At the DFT (r2SCAN) level, Ba5Nb3O11 (P4/mmm) shows a shear modulus of 68 GPa and a Young's modulus of 174 GPa.
At the DFT (r2SCAN) level, Cu₃Ga₃Al (P-3m1, #164) shows a shear modulus of 39 GPa and a Young's modulus of 104 GPa.